Computed values

Task: estimate the r2SCAN+rVV10 result for Na2PdTe2 in Cmc2_1.
Answer: mean Bader basin volume (Na) 10.3 Å³, mean Bader basin volume (Pd) 25.7 Å³ and mean Bader basin volume (Te) 43.9 Å³

Task: estimate the r2SCAN result for AgPSe in Pnma.
Answer: mean Bader basin volume (Ag) 22.4 Å³, mean Bader basin volume (P) 18.9 Å³ and mean Bader basin volume (Se) 27.1 Å³

Q: What does r2SCAN give for SrGa2P2 in P2/m?
A: The mean Bader basin volume (Sr) is 19.1 Å³, the mean Bader basin volume (Ga) is 17.4 Å³ and the mean Bader basin volume (P) is 29.0 Å³.

Task: estimate the r2SCAN result for Ti2MoIr in P4/mmm.
Answer: mean Bader basin volume (Ti) 9.4 Å³, mean Bader basin volume (Mo) 18.7 Å³ and mean Bader basin volume (Ir) 22.8 Å³

Task: estimate the r2SCAN+rVV10 result for Hf3VTe8 in R-3m.
Answer: mean Bader basin volume (Hf) 14.7 Å³, mean Bader basin volume (V) 12.2 Å³ and mean Bader basin volume (Te) 38.8 Å³

Q: What does r2SCAN+rVV10 give for ilmenite-type TlSbO3?
A: The mean Bader basin volume (Tl) is 30.3 Å³, the mean Bader basin volume (Sb) is 9.2 Å³ and the mean Bader basin volume (O) is 15.0 Å³.

Q: What does r2SCAN give for Nb4AuC2Se in P-6m2?
A: The mean Bader basin volume (Nb) is 12.8 Å³, the mean Bader basin volume (Au) is 23.9 Å³, the mean Bader basin volume (C) is 11.7 Å³ and the mean Bader basin volume (Se) is 20.6 Å³.

Task: estimate the r2SCAN result for TmOsB2 in Pnma.
Answer: mean Bader basin volume (Tm) 12.9 Å³, mean Bader basin volume (Os) 18.0 Å³ and mean Bader basin volume (B) 8.7 Å³